1. non-crystalline TiO<sub>2</sub>, reaction Ti-O + H2O → Ti-OH + H-O of one molecule with one Ti-O bond, one typical bond, r = 1.77 Å, θ(Ti–O–Ti) = 155°, nearest neighbors of attacked Ti: 6 O, of leaving O: 2 Ti: r2SCAN on r2SCAN+rVV10 geometries (remark: the same calculation in r2SCAN+rVV10 missed its lab check on reaction energies; a learned potential made the glass; other bonds change too; the search is unsure in glasses with a metal; the attacked bond doesn't fully break) reaction energy (from the free gas and the empty glass, negative if favourable) 0.69 eV
2. transition state in the aqueous cleavage of the Ge-Te bond of GeH2(OH)-TeGeH3 (a cluster model of GeTe) by water, 3 further explicit waters, in pure water, direct path with no adduct; at this point: Ge-O forms, Ge-Te breaks and H transfer: B3LYP-D4/C-PCM Ge-Te distance (bond to the leaving group) 3.078 Å, magnitude of the imaginary frequency 358 cm-1, Ge-O distance (forming bond) 1.938 Å, angle between the forming bond and the bond to the leaving group 173 degrees
3. the 180° domain wall on (31-40) in wurtzite AlN, an IDB* with a kink every 3½ cells, whose step moves those kinks, at +5% biaxial strain across the polar axis: DFT-PBEsol (remark: not checked against measurements) wall energy 208.1 mJ/m², barrier for the whole wall to move one step 70.1 mJ/m², change in polarization across the wall 216.4 μC/cm²
4. InN, Cl substituting for N (Cl<sub>N</sub>): hybrid DFT (HSE06) (remark: a further charge may be stable; this method missed its lab check) highest stable charge 2 e, lowest stable charge 0.00 e